Simulation summary

Crystal & Symmetry & System & Method & Remark & Result \\
\hline
Pb$_4$MgTeSe$_4$ & I4/m & using the Pb$_4$CdTeSe$_4$ cell parameters & DFT-HSE06 & - & computed bandgap 1.37 eV \\
IrPS & P2$_1$3 & +3.6% axial strain along [001] at fixed cross-section & GW (G0W0 from HSE06) & - & computed min. direct gap 3.200 eV \\
GaAl$_4$Sb$_2$As$_3$ & R3m & - & PET-OMat-S (machine-learned potential) & - & Voigt–Reuss–Hill shear modulus 32.68 GPa; E$_{Hill}$ 81.95 GPa; c$_{11}$ 101.7 GPa; c$_{12}$ 33.17 GPa; c$_{13}$ 28.29 GPa; c$_{33}$ 116.7 GPa \\
Ag$_2$SnGeBr$_6$ & R3 & - & DFT (LDA) & - & computed bandgap 1.80 eV \\
Sn$_2$Si$_3$Ge$_5$ & R3m & shear strain of +2.25% between the [0001] and [1$\bar{1}$00] directions & DFT-r2SCAN & - & min. optical phonon freq. at Γ (imag. as negative) 39.66 cm⁻¹ \\
Cs3Li3P2 & R-3m & - & DFT-r2SCAN & - & a-axis lattice constant 6.431 Å; c 21.57 Å; crystallographic density D$_x$ 3.104 g/cm3; mean nearest-neighbour distance 2.883 Å \\
Mg$_3$ZnO$_4$ & C2/m & under an applied pressure of 3 GPa & DFT-r2SCAN & - & computed min. direct gap 4.654 eV \\
LiMoOsAl & F$\bar{4}$3m & - & DFT (LDA) & - & V/N 13.3 Å3/atom \\
Cd2Mg3ZnO6 & P1 & - & DFT-r2SCAN & doubtful & harmonic average of the effective mass of holes over crystal directions 0.997 m₀ \\
MgTi$_2$Pd$_3$ & P4/mmm & - & PET-OMat-S (machine-learned potential) & - & bulk modulus B$_0$ 121 GPa \\
KNaYScTe$_4$ & P2/m & - & DFT-HSE06 & - & computed bandgap 1.72 eV \\
IrSi2 & Fm-3m & - & DFT-r2SCAN & - & enthalpy of formation -0.53 eV per atom \\
BiPSe$_2$I$_2$ & Pm & - & r²SCAN+D3(BJ) & - & harmonic average of the effective mass of holes over crystal directions 0.836 m₀ \\
CaNiPb & P4/nmm & - & DFT-PBEsol & - & V/N 22.7 Å3/atom \\
HfTa$_3$Nb$_4$ & P4/mmm & - & DFT (LDA) & - & density of states N(E) averaged over approximately E$_F$ ± 0.2 eV 1.550 states/eV per atom \\
Ti$_3$Ta$_2$NbFe$_3$Ru$_3$ & Cmm2 & - & PET-OMat-S (machine-learned potential) & - & bulk modulus B$_0$ 197 GPa \\